Computed values

Crystal  Space group  Functional  Remark  Result
In2Bi2SrO7  R32  r2SCAN meta-GGA  -  reciprocal of the direction-averaged inverse hole effective mass 2.613 m0
NbInF6  Fm-3m  N12  -  reciprocal of the direction-averaged inverse hole effective mass 1.256 m0
In2Ba3As3P  C2  r²SCAN+D4  -  reciprocal of the direction-averaged inverse hole effective mass 0.358 m0; mixing enthalpy with respect to C2/c Ba3In2P4 and C2/c Ba3In2As4 -6.854 meV/atom
Ir2As2TeSe  P21  rev-vdW-DF2  -  reciprocal of the direction-averaged inverse hole effective mass 0.407 m0; mixing enthalpy with respect to P213 IrAsTe and P213 IrAsSe 28.30 meV/atom
CaBaPH  P6_3mc  GGA-PBEsol  -  reciprocal of the direction-averaged inverse hole effective mass 1.530 m0; Hill shear modulus 17.56 GPa; E_Hill 45.40 GPa; elastic stiffness c11 67.87 GPa; elastic stiffness c12 31.61 GPa
Pb2CdS3  Immm  r2SCAN meta-GGA  -  reciprocal of the direction-averaged inverse hole effective mass 0.298 m0
RbTaOBr4  C2  rVV10  doubtful  reciprocal of the direction-averaged inverse hole effective mass 1.447 m0
Cu2RbCs3AsP  Pm  vdW-DF2  -  reciprocal of the direction-averaged inverse hole effective mass 1.038 m0; mixing enthalpy with respect to Pm Cs3RbCu2As2 and Pm Cs3RbCu2P2 -2.367 meV/atom